Simulation summary

crystal; symmetry; functional; frequency of the lowest Γ-point optical mode (negative values denote imaginary frequencies) [cm^-1]
TaPtGe; P21/m; DFT-PBEsol; 66.39